Simulation summary

Q: What does DFT (r2SCAN) give for an O atom (bonded to 2 In and 1 Ga; 3.13 Å from the defect) at an O vacancy holding two H (charge +2; as one H on metal and a hydroxyl; the missing O was bonded to 3 In; nearest metals In at 1.8 Å, In at 2.3 Å, In at 2.3 Å, In at 3.2 Å and In at 3.6 Å) in non-crystalline In–Ga–Zn oxide with [In]:[Ga]:[Zn] = 10:1:1 (remark: such values missed their lab check; a learned potential made the glass)?
A: The ¹⁷O C_Q is 4.59 MHz and the electric field gradient asymmetry parameter is 0.69.

Q: What does ωB97M-V/SMD//B3LYP-D4 with no outer waters give for the reaction [TiO(OH)4]²⁻ + C2H4O2 ⇌ [TiO(C2H3O2)(OH)3(H2O)]²⁻ in aqueous solution (ligand, in any protonation state: acetate) (remark: not checked against measurements, and ωB97M-V/SMD's mean absolute error on binding constants is 8.1 log units)?
A: The logarithmic equilibrium constant log K at 25 °C is 4.8 and the standard free energy of reaction (ΔG°_r, 25 °C) is -27.6 kJ mol⁻¹.

Q: What does hybrid DFT (HSE06) give for a vacant aluminum site in theta-aluminium oxide (space group C2/m) (charge 0, spin 3/2, on the Al site with 4 O at a mean 1.77 Å, about C2 symmetry, nucleus: Al with 6 O at 1.82 to 1.95 Å, part of the defect, 3.58 Å from the atom with the most spin) (remark: the ground state is unsure; the isotropic part lacks core polarization)?
A: The ²⁷Al isotropic hyperfine coupling constant is -8.38 MHz and the ²⁷Al anisotropic hyperfine constant b (A∥ = a + 2b) is 0.36 MHz.

Task: estimate the r²SCAN+rVV10 on rescaled rev-vdW-DF2 geometries result for iodine replacing one silicon atom in the topmost atomic plane of the nickel/silicon-terminated (010) surface of NiSi (axes b < a < c, I relaxes off the site) (remark: the same calculation in rev-vdW-DF2 missed its lab check on pure metals).
Answer: substitutional formation energy E_f (μ_I from gaseous HI minus 1/2 H2, μ_Si from bulk solid Si) -1.19 eV and energy of segregation from the corresponding site 5.0 Å deep to this site (negative if favorable) -5.07 eV

Task: estimate the LAK on r²SCAN geometries result for an In atom (neighbours O at 2.13, 2.13, 2.14, 2.17 and 2.22 Å; nearest metal In at 3.19 Å; 2.17 Å from the defect) at an O vacancy (charge +1; the missing O was bonded to 3 In; nearest metals In at 1.9 Å, In at 2.1 Å, In at 2.2 Å, Zn at 3.5 Å and Zn at 3.6 Å) in amorphous oxide of In and Zn in the atomic ratio 2:1 (remark: not checked against measurements; a learned potential made the glass; the structure isn't a minimum in HSE06; it may ionize in a larger cell; the isotropic part lacks core polarization; this form is never the stable one in HSE06).
Answer: isotropic hyperfine parameter a for In-115 225 MHz, smallest-magnitude principal value of the ¹¹⁵In hyperfine tensor 211 MHz, principal ¹¹⁵In hyperfine coupling constant of intermediate magnitude 213 MHz and largest-magnitude eigenvalue of the In-115 hyperfine matrix 250 MHz

Q: What does HSE06 on r²SCAN+rVV10 geometries give for layered hexagonal (held flat) AlN with Sc on 16.7% of the cation sites (clamped to the wurtzite phase's (0001) plane at -2% biaxial strain, one quasi-random Al40Sc8N48 cell) (remark: not checked against measurements)?
A: The anion-aligned VBM shift from the wurtzite film is 1.69 eV and the ΔE_c (conduction-band edge minus that of the wurtzite film, anion-referenced) is -0.45 eV.

Task: estimate the r²SCAN ΔSCF on r²SCAN+rVV10 geometries result for an F atom (bonded to C, and to Mo of the surface; F-C 1.45 Å, F-surface Mo 2.34 Å; one of 2 alike) of intact adsorbed hexafluorobutadiene on bare Mo(110) slab (coverage 0.89 per nm²) (remark: its lab check passed, but had no case like this; at best metastable, as a reacted form is lower).
Answer: Fermi-referenced F 1s XPS binding energy calibrated to a single measured peak 685.87 eV

Q: What does vdW-DF2 give for SiH3(NEt2) adsorbed on bare Co(0001) (coverage 1.19 per nm², intact) (remark: the same calculation in r2SCAN+rVV10 missed its lab check; partly dissociated, with a bond stretched by over 18%; at best metastable, as a reacted form is lower in r2SCAN+rVV10)?
A: The energy of adsorption, negative when adsorption is favorable is -0.79 eV.

Q: What does ωB97M-V without VV10//ωB97X-D3(BJ) give for gaseous Hf(EtCp)(NMe2) (name: (dimethylamido)(ethylcyclopentadienyl)hafnium) (remark: spin-contaminated)?
A: The electric dipole moment is 0.85 D.

Q: What does DFT (PBEsol) give for Al lattice sites left vacant at random in vanadium trialuminide (space group I4/mmm) (D022 structure, 6.2 per 100 lattice sites, or 8% of the Al sites, begun with parallel moments) (remark: a cell changed shape, which a film might not allow)?
A: The shortest V–V distance is 3.50 Å, the shortest V–Al distance is 2.51 Å and the shortest Al–Al distance is 2.55 Å.

Task: estimate the BEEF-vdW on rev-vdW-DF2 geometries result for an ordered monolayer of the carboxylic acid C7H6O2 (R-COOH → RCOO* + ½ H2, R = phenyl) on adsorbate-free Cu(111) surface (3.64 molecules per nm², 1 per cell) (remark: not checked against measurements).
Answer: monolayer formation energy per molecule from the uncoated substrate and the vapor (negative values favorable) -0.67 eV and WF of the uncoated surface 4.98 eV

Task: estimate the r²SCAN+rVV10 result for one Ar atom in amorphous sp² network of BN (at one cell's bottleneck, in a ring of 6 B and 6 N atoms, centred 1.79 Å from the nearest atom of the undisturbed glass, closest contact Ar to B 2.42 Å, at the transition state) (remark: the glass is a bond-switching model).
Answer: argon partial charge from Bader analysis -0.04 e, largest shift in position of a host atom 0.69 Å and strain energy of the glass network 1.44 eV

Q: What does ωB97M-V//ωB97X-D3(BJ) give for the gas-phase dissociative ionization e⁻ + SiCl2(NCMe) → SiCl2 + MeCN⁺ + 2 e⁻ (NCMe: acetonitrile) (remark: not checked against measurements)?
A: The thermodynamic energy threshold E_thr at 0 K is 12.27 eV.

Task: estimate the HSE06 ΔSCF on r²SCAN geometries result for a Zn atom (neighbours O at 2.00, 2.02, 2.12, 2.16 and 2.17 Å; nearest metal Zn at 2.82 Å) in amorphous Ga-Zn oxide (Ga:Zn = 1:2) (defect-free, quenched sample 2) (remark: not checked against measurements; a learned potential made the glass).
Answer: Zn 2p XPS binding energy shift vs. the mean over Zn atoms in the defect-free film 0.01 eV

Task: estimate the HSE06 on r²SCAN+rVV10 geometries result for cation-deficient wurtzite AlN with 2.08% of cation sites vacant to compensate Zr on 6.25% of cation sites ((0001) film at -2% biaxial strain, one quasi-random Al44Zr3N48 cell) (remark: this method missed its lab check).
Answer: calculated VBM–CBM gap (counting any defect levels) 3.7 eV

Task: estimate the hybrid DFT (HSE06) result for substitutional copper in elemental silicon-I (charge 0, spin 1/2, about Cs symmetry) (remark: not the lowest state that a search found; not HSE06's ground state; may be spin-contaminated; sensitive to the k-mesh).
Answer: total net spin on copper atoms 0.17 electrons and total net spin on silicon atoms 0.83 electrons